First-principles data

bare W(110) surface, surface W atom (bonded to H and 10 W, and to N of the adsorbate; 0.1 Å above the adsorbate-free surface's top heavy atom) beside reacted NH2 (split into NH (on W) and H (on W)), coverage 0.88 per nm²
functional: r²SCAN on r²SCAN+rVV10 geometries
remark: other products may be lower
ground-state QTAIM charge of W: 0.44 e
Bader charge on W in the core-hole state, including the charge of the hole: -0.13 e